{"formula": "Rb4LiCe3Te8 (rubidium lithium cerium telluride)", "sg": "R-3m", "xc": "r2SCAN+rVV10", "highest spin moment in any atom-centred sphere [μB]": 0.66}
{"formula": "TiNbGe (titanium niobium germanide)", "sg": "P4/nmm", "xc": "r²SCAN", "highest spin moment in any atom-centred sphere [μB]": 0.43}
{"formula": "LaPuO2I2", "sg": "P4mm", "xc": "r2SCAN+rVV10", "highest spin moment in any atom-centred sphere [μB]": 4.36}
{"formula": "Na2CaPuO4 (sodium calcium plutonium oxide)", "sg": "P2/m", "xc": "r2SCAN+U", "highest spin moment in any atom-centred sphere [μB]": 3.52}
{"formula": "CaCoB14", "sg": "Imma", "xc": "r²SCAN", "highest spin moment in any atom-centred sphere [μB]": 1.92, "relative energy of the lowest-lying non-altermagnetic spin structure (lowest altermagnet taken as zero) [meV per magnetic atom]": -38}
{"formula": "SrCa2CrF8 (strontium calcium chromium fluoride)", "sg": "Pmmm", "xc": "r2SCAN+U", "highest spin moment in any atom-centred sphere [μB]": 3.32}
{"formula": "Rb2LiCmI6", "sg": "Fm-3m", "xc": "r2SCAN+rVV10", "highest spin moment in any atom-centred sphere [μB]": 6.80}
{"formula": "Mg-Mn-Ga compound MgMnGa2", "sg": "P4/mmm", "xc": "r²SCAN", "highest spin moment in any atom-centred sphere [μB]": 3.80}
{"formula": "SrFeF5 (strontium iron fluoride)", "sg": "Cm", "xc": "r2SCAN+U", "highest spin moment in any atom-centred sphere [μB]": 4.02}
{"formula": "MgCrP2O7", "sg": "P-1", "xc": "r2SCAN+U", "highest spin moment in any atom-centred sphere [μB]": 3.05}
{"formula": "Sc2HfZr4Ti", "sg": "P4/mmm", "xc": "r²SCAN", "highest spin moment in any atom-centred sphere [μB]": 1.14}
{"formula": "V12Al3Ge (vanadium aluminum germanide)", "sg": "Pmmm", "xc": "r²SCAN", "highest spin moment in any atom-centred sphere [μB]": 1.14}